Crystal & System & Method & Remark & Result \\
\hline
0°-aligned WSe$_2$ homobilayer with a lateral offset midway between those of AbA BcB and AbA CaC stacking & under -2% biaxial strain, stacking listed bottom to top, anions in uppercase & rev-vdW-DF2 & not checked against measurements; sensitive to the choice of valence shells & energy relative to AbA BcB stacking 14.91 meV per unit cell; perpendicular distance between facing atomic planes of neighbouring layers 3.324 Å \\
parallel bilayer of H-MoTe2 midway between AbA BcB and AbA CaC stacking & stacking listed bottom to top, anions in uppercase & rev-vdW-DF2 in Quantum ESPRESSO on VASP's geometries & not checked against measurements; sensitive to the choice of valence shells & energy relative to AbA BcB stacking 18.51 meV per unit cell \\
parallel bilayer of WS2 on MoS2 in AbA AbA stacking & stacking order: bottom → top, anions: uppercase, in-plane lattices: strained to match & LDA & not checked against measurements & energy relative to AbA BcB stacking 65.78 meV per unit cell; perpendicular distance between facing atomic planes of neighbouring layers 3.667 Å; electrostatic potential of the top vacuum region relative to the bottom one 14.5 mV \\
WSSe/MoSe$_2$ heterobilayer with AbA CaC stacking (WSSe on top, S-W-Se from bottom to top) & stacking order: bottom → top, anions: uppercase, in-plane lattices: strained to match & optB86b-vdW & not checked against measurements; sensitive to the choice of valence shells & energy relative to AbA BcB stacking 5.71 meV per unit cell; perpendicular distance between facing atomic planes of neighbouring layers 3.125 Å \\
single-layer WSe$_2$ capped with one H-WSTe layer (S-W-Te, Te outermost) in AbA-CaC stacking order & stacking order: bottom → top, anions: uppercase, in-plane lattices: strained to match & rev-vdW-DF2 & not checked against measurements; sensitive to the choice of valence shells & energy relative to AbA BcB stacking 8.35 meV per unit cell; perpendicular distance between facing atomic planes of neighbouring layers 3.086 Å \\
a bilayer of H-MoSTe (Te-Mo-S from the bottom) on WSe2 in AbA AbA stacking & sites lettered from the bottom, anions in capitals, strained to a common lattice & HSE06-D3(BJ) on r2SCAN+rVV10 geometries & not checked against measurements; sensitive to the layer spacing, which this method didn't relax & energy relative to AbA BcB stacking 130.34 meV per unit cell \\
a parallel bilayer of MoS2 in AbA AbA stacking & sites lettered from the bottom, anions in capitals & optB86b-vdW & not checked against measurements; sensitive to the choice of valence shells & energy relative to AbA BcB stacking 68.89 meV per unit cell; perpendicular distance between facing atomic planes of neighbouring layers 3.638 Å \\
bilayer of MoSSe (Se-Mo-S from the bottom) on MoSe2 midway between AbA BcB and AbA CaC stacking & stacking order: bottom → top, anions: uppercase, in-plane lattices: strained to match & r2SCAN+rVV10 & not checked against measurements & energy relative to AbA BcB stacking 13.82 meV per unit cell; perpendicular distance between facing atomic planes of neighbouring layers 3.389 Å; electrostatic potential of the top vacuum region relative to the bottom one -728.8 mV \\
bilayer of MoSSe (Se-Mo-S from the bottom) on MoSSe (S-Mo-Se from the bottom) in AbA AbA stacking & stacking listed bottom to top, anions in uppercase & LDA & not checked against measurements & energy relative to AbA BcB stacking 64.85 meV per unit cell; perpendicular distance between facing atomic planes of neighbouring layers 3.819 Å \\
a bilayer of WSSe (Se-W-S from the bottom) on WSe2 in AbA AbA stacking & sites lettered from the bottom, anions in capitals, strained to a common lattice & rev-vdW-DF2 & not checked against measurements; sensitive to the choice of valence shells & energy relative to AbA BcB stacking 68.88 meV per unit cell; perpendicular distance between facing atomic planes of neighbouring layers 3.800 Å \\
a parallel bilayer of MoSe2 in AbA AbA stacking & sites lettered from the bottom, anions in capitals & r2SCAN+rVV10 & not checked against measurements & energy relative to AbA BcB stacking 71.68 meV per unit cell; perpendicular distance between facing atomic planes of neighbouring layers 3.874 Å \\
a parallel bilayer of WS2 in AbA AbA stacking & at -4% biaxial strain, sites lettered from the bottom, anions in capitals & r2SCAN+rVV10 & not checked against measurements & energy relative to AbA BcB stacking 57.47 meV per unit cell; perpendicular distance between facing atomic planes of neighbouring layers 3.706 Å \\
parallel bilayer of H-WTe2 on H-MoTe2 midway between AbA BcB and AbA CaC stacking & stacking order: bottom → top, anions: uppercase, in-plane lattices: strained to match & RPA@PBEsol on r2SCAN+rVV10 geometries & not checked against measurements; sensitive to the layer spacing, which this method didn't relax & energy relative to AbA BcB stacking 18.63 meV per unit cell \\
a bilayer of WSSe (S-W-Se from the bottom) on WSSe (Se-W-S from the bottom) in AbA AbA stacking & sites lettered from the bottom, anions in capitals & optB86b-vdW & not checked against measurements; sensitive to the choice of valence shells & energy relative to AbA BcB stacking 72.37 meV per unit cell; perpendicular distance between facing atomic planes of neighbouring layers 3.641 Å \\
a bilayer of WSSe (Se-W-S from the bottom) on MoSSe (S-Mo-Se from the bottom) midway between AbA BcB and AbA CaC stacking & sites lettered from the bottom, anions in capitals, strained to a common lattice & r2SCAN+rVV10 & not checked against measurements & energy relative to AbA BcB stacking 12.51 meV per unit cell; perpendicular distance between facing atomic planes of neighbouring layers 3.422 Å; electrostatic potential of the top vacuum region relative to the bottom one 51.6 mV \\